Calculated properties

When a single Ti adatom on bare TaC(100) (unreacted with the surface) is calculated with RPBE (remark: the same calculation in r2SCAN+rVV10 missed its lab check), the adsorption energy relative to the isolated gas-phase atom (positive = exothermic) is 3.35 eV. We ran HSE06 ΔSCF on r2SCAN+rVV10 geometries on a C atom (in C2H6Ga; bonded to 3 H and Ga; one of 2 alike) of the adsorbed product of the step N-H* + GaMe3 → N-GaMe2* + CH4 on β-Si3N4(0001) termination carrying 6.0 NH2 + 6.0 NH per nm² (coverage = 0.67/nm2) (remark: its lab check passed, but had no case like this; the product may have lower forms) and found that its C 1s BE (vs. E_vac of the adsorbate-free surface, one-point calibration to experiment) is 288.51 eV. When electron-impact cracking of SiCl2(SH) gas to SiCl2⁺ + SH + 2e⁻ is calculated with ωB97M-V//ωB97X-D3(BJ) (remark: not checked against measurements), the minimum energy thermochemically required for the reaction at 0 K is 11.49 eV. We ran r2SCAN with semicore states on an O atom (bonded to 1 In and 2 Zn at 1.87 to 2.06 Å) in amorphous InZnO_x (In/Zn = 1/1) (quenched structure 1, no defects) (remark: such values missed their lab check; a learned potential made the glass) and found that its nuclear quadrupole coupling constant C_Q of ¹⁷O is 3.90 MHz. We ran r2SCAN on an In atom (bonded to 4 O and 1 H; to 6 O without the defect; 1.95 Å from the defect) at an O vacancy holding two H (charge 0; as two H on metals; the missing O was bonded to 3 In and 1 Zn; nearest metals In at 2.1 Å, In at 2.3 Å, Zn at 2.3 Å, In at 2.4 Å and Zn at 2.9 Å) in amorphous InGaZnO4 (remark: not checked against measurements; a learned potential made the glass; includes a lasting rearrangement of the glass; with the core hole its sign may differ) and found that its initial-state indium 1s core-electron binding energy minus its mean value in the film without defects is 0.36 eV and its ΔEB(In 1s, initial state) with respect to the same site in the defect-free cell is 0.05 eV. When MoOCl3 adsorbed on Si-terminated Mo5Si3(110) is calculated with optB88-vdW//rev-vdW-DF2 (remark: the same calculation in rev-vdW-DF2 missed its lab check on binding energies; a bond is so stretched that an adsorbate may be little more than its pieces), the adsorption free energy in the harmonic approximation at 200 °C and 10 Pa is -1.76 eV, the adsorption free energy in the harmonic approximation at 300 °C and 10 Pa is -1.44 eV and the adsorption free energy in the harmonic approximation at 400 °C and 10 Pa is -1.13 eV. We ran PBEsol on HSE06 geometries on As_i in diamond cubic Si (space group Fd-3m) (charge 0, spin 1/2, about Cs symmetry, nucleus: Si with 1 As at 2.27 Å and 3 Si at 2.31 to 2.36 Å, 2.27 Å from the atom with the most spin) (remark: the isotropic part lacks core polarization) and found that its isotropic hyperfine constant a(²⁹Si) is 6.23 MHz and its b(²⁹Si) (A∥ = a + 2b) is 0.48 MHz. We ran HSE06 ΔSCF on r2SCAN geometries on V_Si-S_O in α-quartz SiO2 (charge -2, atom: Si with 4 O at 1.64 to 1.90 Å and 1 S at 2.13 Å, 1.8 Å from the defect) (remark: such values missed their lab check; the frozen core may make Si's shifts 10 to 20% too large) and found that its change in silicon 2p binding energy from its perfect-crystal value is -2.21 eV. When the reaction Ru(dmbd)(CO)2* + H2 → Ru(dmbd)(CO)(H2)* + CO on noncrystalline HfO2 having OH at an areal density of 6.7 per nm², plus the surface species produced by Ru(dmbd)(CO)3 → Ru(dmbd)(CO)2* + CO (1.19 nm² periodic slab, gas held at 10 Pa) is calculated with transition-state theory on rev-vdW-DF2//r2SCAN+rVV10 (remark: not checked against measurements; a higher saddle may lie on the way; one patch of a glass that a learned potential made; the ligand could probably leave far faster unaided; the precursor's own reaction is doubtful; the saddle covers only part of the step; with estimated vibrations), the log10(net TOF / s⁻¹) at 150 °C, without competing reactions is -11.8, the log10(net TOF / s⁻¹) at 250 °C, without competing reactions is -8.5, the log10(net TOF / s⁻¹) at 350 °C, without competing reactions is -6.2 and the log10(net TOF / s⁻¹) at 450 °C, without competing reactions is -4.6. When an ordered monolayer of the carboxylic acid C13H23F3O2 (R-COOH → RCOO* + ½ H2, R = 12,12,12-trifluorododecyl) on bare (0001)-oriented ruthenium surface (areal density 3.97 nm⁻², 1-molecule supercell) is calculated with optB88-vdW on rev-vdW-DF2 geometries (remark: this kind of calculation missed its lab check; such changes were mostly too negative; noisy by about 0.05 eV), the ΔΦ is -0.55 eV. We ran r2SCAN ΔSCF on r2SCAN+rVV10 geometries on a surface O atom (bonded to O and 3 Zr; 2.5 Å below the adsorbate-free surface's top heavy atom; O-O 1.48 Å, O-Zr 2.20 to 2.68 Å) beside reacted F2 (split into 2 × F (on Zr)) on pristine (-111) facet of m-ZrO2 (coverage = 0.75/nm2) (remark: its lab check passed, but had no case like this; other products may be lower; less sure, as electrons probably drifted into a level that the hole pulls down) and found that its O 1s BE (vs. E_vac of the adsorbate-free surface, one-point calibration to experiment) is 537.34 eV, its O 1s BE shift from the substrate signal is 2.19 eV and its final-state component of the O 1s CLS (referenced to the substrate line) is 0.26 eV. We ran harmonic transition-state theory on rev-vdW-DF2 on the reaction Si(CH3)3(N(C(CH3)(NCH3))(CH3))* → Me-amd* + Si(CH3)3* on Cu(111) (Me-amd: N,N'-dimethylacetamidinate) (remark: this method missed its lab check on barriers) and found that its decadic logarithm of the forward rate coefficient in s⁻¹ at 200 °C is -1.8, its decadic logarithm of the forward rate coefficient in s⁻¹ at 300 °C is 0.5, its decadic logarithm of the forward rate coefficient in s⁻¹ at 400 °C is 2.2, its log10 of the reverse rate coefficient in s⁻¹ per surface site at 300 °C, for unit coverages of the reacting species is -0.7 and its log₁₀ of the surface reaction probability per collision from the gas phase at 300 °C is -10.7. When substitutional Sb on the Si site at the Si-terminated CoSi2(111)/β-Si3N4(0001) coincidence interface (solute replacing Si, d = 0.7 Å from the interface plane, solute density 1/0.49 nm⁻², coincidence cell 4:1, twist 0°, ε(Si3N4) = -1.2%, -1.2%) is calculated with r2SCAN (remark: not checked against measurements; an idealized interface, with no sites tried inside the Si3N4), the E_seg vs. substitutional solute in bulk CoSi2 (E_seg < 0: segregation favored) is 0.03 eV. We ran HSE06 on Br_Ge in GeSi3 (space group P-4m2) (ordered phase of the alloy) and found that its nearest-neighbor Br-Si distance (charge state +2) is 2.57 Å, its Δr(Br) from the lattice site, q = +2 is 0.15 Å, its nearest-neighbor Br-Si distance (charge state +1) is 2.57 Å, its Δr(Br) from the lattice site, q = +1 is 0.17 Å, its nearest-neighbor Br-Si distance (charge state 0) is 2.54 Å and its Δr(Br) from the lattice site, q = 0 is 0.48 Å. When an ordered monolayer of the sulfonic acid C8H18O3S (R-SO3H → RSO3* + ½ H2, R = octyl) on bare (110)-oriented molybdenum surface (areal density 4.77 nm⁻², 1-molecule supercell) is calculated with r2SCAN+rVV10 on rev-vdW-DF2 geometries (remark: this kind of calculation missed its lab check; such changes were mostly too negative), the ΔΦ is -3.19 eV. When CH3C(O)2CHC(CH3)O* → acac* + O* on the Ir(211) surface (acac: acetylacetonate) is calculated with rev-vdW-DF2 (remark: not checked against measurements), the ΔE of reaction with adsorbates at infinite separation is -1.18 eV.